DFT results

We ran r2SCAN+rVV10 on the reaction NH3 → NH2* + H* (dissociative adsorption) on bare m-HfO2(-111) (1.31 nm² supercell) and found that its change in the cell's outward dipole with the products adsorbed, from the surface before the step is 0.11 e Å.
We ran r2SCAN+rVV10 on the reaction Ge-O-H* + SiCl4 → Ge-O-SiCl3* + HCl (next cycle's ligand exchange; following O-H* + GeCl4 → O-GeCl3* + HCl and then O-GeCl3* + H2O → O-GeCl2(OH)* + HCl and then O-GeCl2(OH)* + H2O → O-GeCl(OH)2* + HCl and then O-GeCl(OH)2* + H2O → O-Ge(OH)3* + HCl; the grafted Ge is bonded to one O of the surface) on α-cristobalite SiO2(101) at a hydroxyl coverage of 4.9 nm⁻² (one OH per silanol Si) (1.63 nm² supercell) and found that its reaction-induced change in the cell's outward surface dipole, with any gaseous byproduct removed, relative to the surface before the step is -0.14 e Å.
We ran r2SCAN+rVV10 on the etch step (*Ge)SiI3 + H(g) → *Ge• + SiHI3(g) (H• breaking the last Si-Ge back bond, from the Si side) on (111) surface of germanium with every outermost atom terminated by a single hydrogen atom (1.25 nm² surface cell) and found that its Δμ⊥ per cell (initial surface → TS, outward positive) is -0.28 e Å, its Hirshfeld charge on the reacting Ge atom at the transition state is 0.02 e, its Hirshfeld charge on the reacting Si atom at the transition state is 0.16 e, its Hirshfeld charge on the reacting H atom at the transition state is -0.09 e and its Δμ per cell along the outward normal (final minus initial surface, any gaseous product removed) is 0.12 e Å.
When the reaction Si-H* + Ta(NMe2)5 → Si-Ta(NMe2)4* + HNMe2 (ligand exchange on a hydrogen-ended surface) on Si(111), with one H on each top Si atom (1.15 nm² cell) is calculated with r2SCAN+rVV10, the reaction-induced change in the cell's outward surface dipole, with any gaseous byproduct removed, relative to the surface before the step is 1.05 e Å.